{"formula": "anglesite (lead sulfate)", "sg": "Pnma", "xc": "r2SCAN", "optical permittivity ε_opt": 3.52}
{"formula": "chalcopyrite copper gallium telluride", "sg": "I-42d", "xc": "LDA", "cell length a [Å]": 5.920, "cell parameter along the c axis [Å]": 11.827, "experimental value": "a = 6.013, c = 11.92 Å (chalcopyrite)"}